PBEsol gives the (11-20) surface of PdNi3 in R-3m (3.9 Å film) a surface energy γ of 2.30 J/m2.
PET-OMat-S (machine-learned potential) gives a Cr₂V(001) slab in I4/mmm, no. 139 (4.3 Å film) a surface energy γ of 3.31 J/m2.